La2Ni2O5 (C2/c), N substituting for O (4-fold site), 1 in 20 by PBEsol+DMFT (remark: doubtful: the cells may be in different spin or electronic states, so their differences needn't come from the stated change) => largest lasting moment of a d shell in the paramagnet 1.749 μB, largest instantaneous moment of a d shell 1.834 μB
GaRu₂ (P2₁/m, monoclinic) by PBEsol+DMFT => largest lasting moment of a d shell in the paramagnet 0.133 μB, largest instantaneous moment of a d shell 1.583 μB, mass enhancement of the quasiparticles 1.200